{"compound": "rock-salt lanthanum monotelluride", "method": "r2SCAN", "cohesive energy [eV per atom]": 4.94}
{"compound": "β-UO3", "space_group": "P21", "method": "r2SCAN", "cohesive energy [eV per atom]": 6.66}
{"compound": "iridium triarsenide (IrAs3)", "space_group": "Im-3, No. 204", "method": "r2SCAN", "cohesive energy [eV per atom]": 4.42}
{"compound": "NaCl-type sodium bromide", "system": "geometry from r2SCAN plus rVV10 nonlocal correlation", "method": "AFQMC", "cohesive energy [eV per atom]": 3.10, "measured": "cohesive energy 581 kJ/mol (heats of formation)"}